When a freestanding sheet of MnTe (in the unit cell of CuTe) is calculated with GGA-PBE, the total magnetic moment per atom is 0.9 μ_B/atom.